Computed values

| Formula | Case | Functional | Remark | Adsorption energy E_ads before reaction (negative = exothermic) [eV] | Energy change on forming the product from the separated reactants [eV] |
|---|---|---|---|---|---|
| clean amorphous Al2O3 surface | etch step *AlF + HF(g) → *AlF-F + H (on 1 O) (HF splitting its H-F bond; once the site has reacted with 1 HF), at a site with one Al that starts bonded to F at 1.66, O at 1.71, O at 1.79 and O at 1.83 Å, 1.11 nm² cell | RPBE//r2SCAN+rVV10 | not checked against measurements; one patch of a glass that a learned potential made | -0.49 | -0.75 |